Formula & Space group & Case & Theory & Remark & Result \\
\hline
bare Cu(111) & - & Cl atom (in Cl2HSi; bonded to Si; one of 2 alike) of reacted SiHCl3 (split into Cl2HSi (on Cu) and Cl (on Cu)), coverage 1.14 per nm² & RPBE ΔSCF on r2SCAN+rVV10 geometries & its lab check passed, but had no case like this; other products may be lower & E$_{B}$(Cl 2p3/2) (E$_{F}$ = 0, calibrated to one experimental line) 198.98 eV \\
the gas-phase dissociative electron attachment e⁻ + BHMeCl → BMeCl + H⁻ & - & - & B2GP-PLYP-D3(BJ)//ωB97X-D3(BJ) & not checked against measurements & thermodynamic threshold energy at 0 K 3.85 eV \\
gas-phase ion-pair formation e⁻ + AlCl2(NHtBu) → AlCl2⁻ + NHtBu⁺ (rearranged) + e⁻ & - & - & PBE0-D3(BJ)//ωB97X-D3(BJ) & not checked against measurements & thermodynamic threshold energy at 0 K 6.80 eV \\
one Li interstitial in phosphorus-doped silica glass with one P per eight Si & - & in charge state +1, mean value across supercells & r2SCAN meta-GGA & the glass is a bond-switching model & Bader charge of Li in the initial state of the migration 0.93 e; N↑ − N↓ in the initial state of migration 0 μB; nearest-neighbour distance of Li in the initial state of migration 1.82 Å; elastic strain energy of the glass network at the start of migration 0.43 eV \\
SiO2 on Si(001) (model 2) & - & Si atom (bonded to 4 Si at 2.32 to 2.39 Å; 2.5 Å from the defect's centre; 1.4 Å into the Si from the interface) at an O vacancy with added H (charge 0; spin moment 1 μB; 1.1 Å into the Si from the interface) in a stack & PBEsol ΔSCF on HSE06 geometries & atoms' shifts narrowly missed their lab check; one small model of the interface; the passivant doesn't stay bonded at the defect; the frozen core made Si's shifts 12% too large in test molecules & Si 2p initial-state shift with respect to the average binding energy in the interior of the silicon without the defect -0.30 eV; Si 2p final-state shift, referenced to the mean peak position in the interior of the pristine Si 0.09 eV \\
polar orthorhombic (Pca21) HfO2 with Lu on 6.25% of the cation sites and Nb on 6.25% of the cation sites & - & stress-free, one quasi-random Hf28Lu2Nb2O64 cell, uniform polarization reversal with oxygen crossing the cation planes, through Pbcm & r2SCAN+rVV10 & - & volume per cation at the transition state 32.39 Å³; computed band-gap energy (at the transition state) 3.69 eV \\
silicon-I & - & H–Pd defect pair (H$_\text{i}$–Pd$_\text{Si}$), net magnetization 1 μB (q = 0), 0 μB (q = -1) & DD-r2SCAN & the spin is unsure; one vibration describes it poorly; such values missed their lab check & Huang–Rhys S of the final charge state 0 after a vertical transition at the geometry of charge state -1 5.6; effective phonon energy ħΩ in charge state 0, along the 0/-1 configuration coordinate 29 meV; Huang–Rhys S of the final charge state -1 after a vertical transition at the geometry of charge state 0 7.8; effective phonon energy ħΩ in charge state -1, along the 0/-1 configuration coordinate 23 meV; emission FWHM at 0 K for electron capture in charge state 0 0.10 eV; full width at half maximum of the emission band at 0 K for hole capture at charge -1 0.04 eV \\
vdW heterojunction of 1L SnSe$_{2}$ on 1L ZrSe$_{2}$ with antiparallel AbC-BaC stacking order & - & stacking sequence read from the bottom up, capital letters denote anions, lattice-matched by strain & optB86b-vdW & not checked against measurements & VBM relative to the vacuum level above -5.837 eV; conduction-band minimum (CBM) measured from the upper-surface vacuum level -5.435 eV \\
4H-silicon carbide & - & N–P defect pair (N$_\text{i}$–P$_\text{Si}$), 4H polytype, charge 0, Cs symmetry, local vibrational mode: the highest of 3, an asymmetric C-N-P stretch & r2SCAN meta-GGA & - & KE(defect N)/KE(mode) 0.69; kinetic energy fraction of the mode localized on a C neighbor at 1.42 Å from the defect N 0.23; KE(defect P)/KE(mode) 0.07; vibration angle of the defect's N atom with respect to the c-axis 69 degrees \\
the gas-phase dissociative electron attachment e⁻ + B(OMe) → B⁻ + OCH3 & - & - & B2GP-PLYP-D3(BJ)//ωB97X-D3(BJ) & not checked against measurements & thermodynamic threshold energy at 0 K 6.00 eV \\
H2 adsorbed on Mo(110) precovered with 7.1 CO per nm² & - & 1.12 nm² cell & RPBE//rev-vdW-DF2 & the same calculation in rev-vdW-DF2 missed its lab check on clean surfaces; it may split as it lands & E$_{ads}$ − E$_{ads}$(clean surface), positive if weaker 0.13 eV \\
amorphous indium gallium oxide with an atomic In:Ga ratio of 3:1 & - & O atom (neighbours Ga at 1.82 Å (which has 4 O), In at 2.06 Å (5 O), In at 2.22 Å (6 O)), quenched sample no. 4, free of defects & LAK ΔSCF on r2SCAN geometries & not checked against measurements; a learned potential made the glass & O 1s BE shift vs. mean O BE of the defect-free film 0.35 eV \\
monoclinic zirconia & P2$_{1}$/c & Te-for-O substitution (Te$_\text{O}$), O site type: 3 × Zr at mean 2.09 Å, spin polarization 1 μB at q = +3 and 0 μB at q = +2, metastable minimum used for q = +3 & DD-r2SCAN & it has rearranged away from the named sites; one charge is never the lowest (negative U) & mass-weighted atomic displacement between the relaxed +3 and +2 charge states 2.22 amu^½ Å; peak atomic displacement for the +3/+2 charge-state pair 0.21 Å \\
a-HfO$_{2}$ (initially 6.7 OH/nm²) with 6.7 OH/nm² replaced by Cl & - & removal of one surface atom as HfCl4(g), 1.20 nm² surface cell & HSE06//r2SCAN+rVV10 & not checked against measurements; a rebuilt layer, which a real surface needn't reach; an upper bound; one patch of a glass that a learned potential made & minimum removal energy over the sites sampled, any ligands coming from the surface 3.61 eV \\
ion-pair production in the gas phase (e + SiH$_{2}$FBr → SiH$_{2}$Br⁺ + F⁻ + e) & - & - & ωB97M-V//ωB97X-D3(BJ) & not checked against measurements & thermodynamic threshold energy at 0 K 10.88 eV \\
N/Ti-terminated TiN(100) with adsorbed Ti(NH)I$_{3}$ & - & - & RPBE//rev-vdW-DF2 & the same calculation in rev-vdW-DF2 missed its lab check & energy of formation from Ti(s), HI(g), NH$_{3}$(g) and H$_{2}$(g) -5.33 eV \\